Calculated properties

We ran PBEsol on HSE06 geometries on the point defect Pt(Ga) in ZB GaAs (charge +1, spin 1, about Cs symmetry, nucleus: As with 4 Ga at 2.45 to 2.46 Å, 6.2 Å from the atom with the most spin, mean of 2 alike, the higher in isotropic coupling's size of 2 such) (remark: the ground state is unsure; sensitive to the k-mesh; the isotropic part lacks core polarization; in a test radical the isotropic part was over 25% off the all-electron value) and found that its ⁷⁵As isotropic hfcc is 26.2 MHz and its ⁷⁵As anisotropic hyperfine constant b (A∥ = a + 2b) is 4.52 MHz.